DFT results

## Au interstitial in a-HfO2, q = +2, average of the lowest-energy sites of the cells
r2SCAN results
remark: a learned potential made the glass
Bader charge of Au: 0.79 e
net magnetic moment (spin): 1 μB